Simulation summary

formula  symmetry  case  theory  remark  result
NiZnSn<sub>2</sub>  P-3m1  -3% (0001) biaxial strain, out-of-plane dimension fixed  PBEsol  doubtful  energy difference ΔE with respect to the unstrained lattice 24.89 meV atom⁻¹
LaAlH6  R-3m  +1% biaxial strain in the (0001) plane  rSCAN  -  energy difference ΔE with respect to the unstrained lattice 0.312 meV atom⁻¹; average in-plane stress (tensile positive) 1.564 GPa
demicheleite-(Br) (BiSBr)  -  -3% biaxial strain parallel to (100)  PBE+D3(BJ)  -  energy difference ΔE with respect to the unstrained lattice 10.27 meV atom⁻¹; average in-plane stress (tensile positive) -2.168 GPa
Nb2CN  P4/mmm  -1% biaxial strain in the (001) plane  PET-OMAD-S (machine-learned potential)  -  energy difference ΔE with respect to the unstrained lattice 5.076 meV atom⁻¹; average in-plane stress (tensile positive) -7.763 GPa
MnFe<sub>3</sub>Ni<sub>4</sub>  P2/m  -0.75% biaxial strain parallel to (001)  MEAM (force field)  -  energy difference ΔE with respect to the unstrained lattice 1.318 meV atom⁻¹; average in-plane stress (tensile positive) -2.482 GPa
BiSbSTe<sub>2</sub>  -  freestanding sheet, biaxial in-plane strain ε = +1%  revPBE  -  energy difference ΔE with respect to the unstrained lattice 1.659 meV atom⁻¹; average in-plane stress (tensile positive) 0.755 N/m
NbWO<sub>4</sub>  Cmmm  [001], [100] shear strain component = +6.75%  PBEsol  -  energy difference ΔE with respect to the unstrained lattice 21.72 meV atom⁻¹; shear stress component 9.022 GPa
Fe<sub>2</sub>Co<sub>3</sub>Ni<sub>3</sub>  P4mm  +3% biaxial strain parallel to (001)  EAM (force field)  -  energy difference ΔE with respect to the unstrained lattice 5.030 meV atom⁻¹; average in-plane stress (tensile positive) 1.705 GPa
GaBBi<sub>2</sub>  P3m1  -0.8% biaxial strain parallel to (0001)  PBE  doubtful  energy difference ΔE with respect to the unstrained lattice 1.068 meV atom⁻¹
In3GaP4  P-43m  +1.2% biaxial strain in the (111) plane  SevenNet-l3i5 (machine-learned potential)  -  energy difference ΔE with respect to the unstrained lattice 3.022 meV atom⁻¹; average in-plane stress (tensile positive) 1.605 GPa
Ba<sub>3</sub>Si<sub>4</sub>  P4<sub>2</sub>/mnm  +0.75% biaxial strain parallel to (110)  PBEsol  -  energy difference ΔE with respect to the unstrained lattice 0.640 meV atom⁻¹; average in-plane stress (tensile positive) 0.522 GPa
CaGa4O7  C2/c  -2% uniaxial strain along [001]  GFN1-xTB (tight binding)  -  energy difference ΔE with respect to the unstrained lattice 1.858 meV atom⁻¹; applied uniaxial stress (σ > 0 for tension) -2.215 GPa
4H-SiC  -  +3% biaxial strain parallel to (0001)  r2SCAN  -  energy difference ΔE with respect to the unstrained lattice 33.58 meV atom⁻¹; average in-plane stress (tensile positive) 16.34 GPa
hexagonal close-packed Tm  -  -2% strain applied along the [11-20] axis  PET-OMat-S (machine-learned potential)  -  energy difference ΔE with respect to the unstrained lattice 2.236 meV atom⁻¹; applied uniaxial stress (σ > 0 for tension) -1.209 GPa
GeSiO<sub>4</sub>  P2<sub>1</sub>/c  +1.2% biaxial strain parallel to (010)  rigid-ion Morse (force field)  -  energy difference ΔE with respect to the unstrained lattice 4.448 meV atom⁻¹; average in-plane stress (tensile positive) 6.580 GPa
Hf2ZrNbO8  Amm2  +0.75% uniaxial strain along [100]  PBEsol  -  energy difference ΔE with respect to the unstrained lattice 0.438 meV atom⁻¹; applied uniaxial stress (σ > 0 for tension) 1.910 GPa